chalcopyrite ZnSiP2 (space group I-42d), neutral Zn vacancy, Zn-rich by DFT (r2SCAN) => E_f 3.59 eV
Rh2In2Sn (space group P3m1), (0001) surface, slab: large by DFT (r2SCAN) => H adsorption energy (r2SCAN) -0.46 eV, S adsorption energy (r2SCAN) -0.97 eV, r2SCAN adsorption energy of H relative to that of S 0.52 eV
CdFe16Ge7O32 (space group Cm) by r2SCAN+U => compression modulus 185 GPa
magnesium metasilicate (space group P-1) by hybrid DFT (HSE06) => theoretical E_gap 5.79 eV [observed: MgSiO3 (enstatite, Pbca): band gap = 8.8 eV (300 K, normal-incidence specular reflectance)]
Co11Ga (space group P4/mmm) by DFT (r2SCAN) => density 8.97 g/cm^3, signed distance to the hull of all other phases (positive above) 20 meV/atom, energy of cohesion 4.58 eV per atom, density of states at the Fermi level 0.61 per eV per atom
CsKZn2O3 (space group Cm) by hybrid DFT (HSE06) => formation enthalpy -1.34 eV per atom
Ca3GeSe2S2 (space group Cc) by DFT (r2SCAN) => cell volume per atom 24.6 Å^3/atom
La3Bi5O8I4Br4 (space group Cmm2) by r2SCAN+rVV10 => density 7.17 g/cm^3, signed distance to the hull of all other phases (positive above) 14 meV/atom, energy of cohesion 4.44 eV per atom
Ca8Pa7TeF48 (space group Fm-3m) by DFT (PBEsol) => shear elastic modulus 21 GPa, tensile modulus 55 GPa
AgAu2NbTe4(100) surface (space group P-42m) by r2SCAN+rVV10 => surface energy σ 0.45 J m⁻²
MgBe3Po2Te2 (space group Pmm2) by r2SCAN+rVV10 => magnetization M 0.00 μB per atom
LaSbSe (space group P4/nmm) by r2SCAN+rVV10 => cell volume per atom 27.9 Å^3/atom
Zr3Co4Si4 (space group Immm) by DFT (r2SCAN) => cell volume per atom 14.4 Å^3/atom
Sc5GaN5(001) surface (space group P4/mmm) by DFT (r2SCAN) => surface energy σ 0.34 J m⁻²
Cs3SiF7 (space group P4/mbm) by r2SCAN+rVV10 => theoretical E_gap 6.83 eV
Bi15AuO8F32 (space group P1) by r2SCAN+rVV10 => cell volume per atom 13.8 Å^3/atom
TiSi2O6 (space group P43212) by DFT (r2SCAN) => density 2.18 g/cm^3, signed distance to the hull of all other phases (positive above) 70 meV/atom, energy of cohesion 6.50 eV per atom
Pb3CdRu4O14 (space group Pmna), (100) surface by DFT (r2SCAN) => surface energy σ 1.01 J m⁻²
CuSc2Hf2N5 (space group R-3m) by DFT (r2SCAN) => cell volume per atom 12.3 Å^3/atom
Be3Hg2Si5As10 (space group I-4) by HSE06 with spin-orbit coupling => Eg(HSE06) − Eg(HSE06+SOC) 0.14 eV
Sr47Mg23Al2P48 (space group Pm) by LAK => density 3.17 g/cm^3, signed distance to the hull of all other phases (positive above) 33 meV/atom
Y2GeO5 (space group C2/c) by DFT (r2SCAN) => electron effective mass in the lightest direction 0.45 m0, heaviest principal electron mass 0.53 m0, splitting between the lowest and next conduction bands at the conduction band minimum 1.19 eV, minimum interband spacing to the next-higher band over near-edge electron states 1.07 eV, energy of the lowest opposite-spin conduction state above the conduction band minimum 0.00 eV, mh* along the lightest direction 1.49 m0
Ba2La2O5 (space group P-3m1) by r2SCAN+rVV10 => density 6.02 g/cm^3, signed distance to the hull of all other phases (positive above) 153 meV/atom, energy of cohesion 6.21 eV per atom
ordered NiGe0.5Si0.5 (space group P21/c) by DFT (r2SCAN) => cell volume per atom 12.6 Å^3/atom